Calculations on NbRh3 [Pm-3m, no. 221] (species: B Ge Re Ru Si Sn) with DFT-r2SCAN yield an energy given off on taking up solid B of 0.53 eV per B atom, a mass that the first step takes up as B of 8.1 %, an energy given off on taking up solid Ge of 0.64 eV per Ge atom, a mass that the first step takes up as Ge of 54.3 %, an energy given off on taking up solid Re of 0.06 eV per Re atom and a mass that the first step takes up as Re of 639.8 %.